1. CH3NH(ads) → CH3(ads) + NH(ads) on Al3Ti(110) with Al termination: optB88-vdW//rev-vdW-DF2 (remark: not checked against measurements) energy change of the surface reaction, each species adsorbed on its own -0.50 eV
2. a-Si3N4 with 4.3 NH2/nm² and 4.3 NH/nm², tricarbonyl(trimethylenemethane)ruthenium adsorbed on a full inhibitor layer of butylamine (bound by BuNH2 → C4H11N*; 1.7 per nm²), 1.16 nm² supercell: optB88-vdW//r²SCAN+rVV10 (remark: not checked against measurements; one patch of a glass that a learned potential made; the reference layer relaxed to a lower form; the slab has a lower form) adsorption energy for molecular (undissociated) adsorption, negative if favourable -0.98 eV
3. m-hafnia, hafnium-site ruthenium (RuHf), charge 0, spin 1, about C1 symmetry, nucleus: Ru with 6 O at 1.92 to 2.19 Å, part of the defect and with the most spin: r²SCAN on HSE06 geometries site spin magnetisation (Voronoi-cell integration) 1.519 electrons
4. clean Mo(110) surface, reaction Mo-[C3H7Si]* + MoCl5 → Mo-MoCl4* + [C3H7Si]Cl at a full inhibitor layer of trichloro(propyl)silane (bound by Si(nPr)Cl3 → SiC3H7* + 3 Cl*; 2.0 per nm²), at a gas pressure of 10 Pa, in a 1.54 nm² simulation cell: transition-state theory on r²SCAN+rVV10 (remark: not checked against measurements; a higher saddle may lie on the way; from a constrained structure, not a true saddle; with estimated vibrations) Ea(from adsorbed state, 400 °C) in the Arrhenius rate law 1.51 eV, log10(A / s⁻¹) for the reaction from the adsorbed state at 400 °C 13.2, log10 of the rate constant from the adsorbed state in s⁻¹ at 400 °C 1.9, log10 of the gross forward rate per site in s⁻¹ at 400 °C, not corrected for the reverse reaction 1.9
5. low-density amorphous structure of InGaZnO4 at 5.53 grams per cubic centimetre, O atom (bonded to 1 In, 1 Ga and 2 Zn; 3.74 Å from the defect) at interstitial H (charge -1; as a hydroxyl; nearest metals Ga at 2.4 Å, Zn at 2.5 Å, Ga at 2.7 Å, In at 2.9 Å and Zn at 3.0 Å): HSE06 on r²SCAN geometries (remark: such values missed their lab check; a learned potential made the glass; metals trap two of the electrons, and in HSE06 such forms are almost never as stable as charge +1; includes a lasting rearrangement of the glass) nuclear quadrupole coupling constant C_Q of ¹⁷O -1.85 MHz
6. amorphous In-Ga-Zn oxide (In:Ga:Zn = 3:1:2), O atom (neighbours Ga at 1.86 Å (which has 5 O), Zn at 1.96 Å (4 O), In at 2.08 Å (6 O); 2.16 Å from the defect) at an O vacancy (charge +2; the missing O was bonded to 2 In and 1 Ga; nearest metals In at 2.2 Å, In at 2.5 Å, Ga at 3.0 Å, Ga at 3.1 Å and In at 3.3 Å), 1 eV broadening, energy scale calibrated to ZnO's measured peak: r²SCAN with half a core hole (remark: not checked against measurements; a learned potential made the glass; includes a lasting rearrangement of the glass) O K-edge XAS peak cross-section (1st of 2 peaks) 1.12 Mb, maximum cross-section σ_max of O K-edge absorption peak 2 of 2 0.97 Mb
7. gaseous GaF2I, name: difluoroiodogallium: ωB97M-V without VV10//ωB97X-D3(BJ) electric dipole moment 2.25 D
8. anatase TiO2 supercell of 8 formula units with 4 Sc and 4 Sb substituting for Ti, most stable ordering identified (I-4m2), optimized at zero stress: r²SCAN+rVV10 (remark: not checked against measurements) mean Sb–X distance (X = bonded atom) 1.981 angstrom, effective coordination number (ECoN) of Sb 6, mean Sc–X distance (X = bonded atom) 2.094 angstrom, effective coordination number (ECoN) of Sc 5.8